With EAM (force field), we obtain for hexagonal Co<sub>4</sub>FePt (P6/mmm) a bulk modulus of 209 GPa.
Calculations on Sr2SbBr (I41/amd) with PBEsol yield a bulk modulus of 28 GPa.
Calculations on tetragonal Al<sub>10</sub>NiPtTi<sub>2</sub> (I4/mmm) with HSE06 yield a bulk modulus of 122 GPa.
With EAM (force field), we obtain for tetragonal CuMoTi (P4/nmm) a bulk modulus of 141 GPa.
Calculations on La4CoBi2 (Cmmm) with SevenNet-0 (machine-learned potential) yield a bulk modulus of 46 GPa.
Calculations on tetragonal Co<sub>2</sub>Ni<sub>2</sub>Pt (I4/mmm) with PET-OMat-S (machine-learned potential) yield a bulk modulus of 207 GPa.
Calculations on rhombohedral Al<sub>3</sub>Mg<sub>2</sub>Rh (R-3m) with HSE06 yield a bulk modulus of 98 GPa.
With SevenNet-0 (machine-learned potential), we obtain for Ti2NiPtGe2 (P-4m2) a bulk modulus of 130 GPa.
Calculations on Ba2TeH2 (I4/mmm) with PET-MAD-S 1.6+D3(BJ) (machine-learned potential) yield a bulk modulus of 34 GPa.
Calculations on YSc3Sb3Te (Amm2) with PET-OMat-S (machine-learned potential) yield a bulk modulus of 63 GPa.
With SevenNet-l3i5 (machine-learned potential), we obtain for orthorhombic Co<sub>3</sub>Ga<sub>2</sub>Ge<sub>2</sub> (Immm) a bulk modulus of 135 GPa.
Calculations on hexagonal GeTiZr (P-62m) with PBEsol yield a bulk modulus of 143 GPa.
Calculations on trigonal BeMgTe<sub>3</sub>Zn (P3m1) with PBEsol yield a bulk modulus of 47 GPa.
With PBEsol, we obtain for rosiaite-type O<sub>6</sub>PbSb<sub>2</sub> a bulk modulus of 102 GPa.
With PBEsol, we obtain for hexagonal CuSc<sub>6</sub>Se<sub>2</sub> (P-62m) a bulk modulus of 83 GPa.
With r2SCAN, we obtain for orthorhombic InO<sub>7</sub>ScSi<sub>2</sub> (Imma) a bulk modulus of 264 GPa.